First-principles data

Formula, Symmetry, Case, Method, Result
tetragonal ordered Ba0.25Ca0.75FCl, I4mm, -, r²SCAN, transverse elastic wave velocity in the polycrystal 2.487 km/s; Debye temperature ΘD from the average sound velocity 310.6 K
InBi, -, "slab cut parallel to the (100) plane, about 12 Å thick, with P for the outermost Bi", WC, theoretical E_gap 0.00 eV